| crystal | symmetry | theory | volume [Å³/atom] |
|---|---|---|---|
| orthorhombic PuFeH5 | Immm, no. 71 | r2SCAN meta-GGA | 8.0 |
| AgHfCl6 | C2/m | r2SCAN+rVV10 | 27.4 |
| orthorhombic La4AuTe3 | Cmmm, no. 65 | r2SCAN+rVV10 | 33.0 |
| K2NiNp3O12 | P-1 | r2SCAN+U | 17.4 |